a-InGaZnO₄ at a low density of 5.24 g/cm³, In atom (bonded to 5 O and 1 H; to 6 O without the defect; 1.99 Å from the defect) at an O vacancy holding one H (charge -1; as H on metal; the missing O was bonded to 2 In and 2 Zn; nearest metals Zn at 2.1 Å, In at 2.2 Å, In at 2.3 Å, Zn at 2.3 Å and Ga at 3.4 Å); DFT-r2SCAN (remark: such values missed their lab check, which had only other elements; a learned potential made the glass; it may ionize in a larger cell; metals trap two of the electrons, and in HSE06 such forms are almost never as stable as charge +1); quadrupole coupling constant C_Q of ¹¹⁵In -170 MHz; quadrupolar asymmetry parameter ηQ 0.43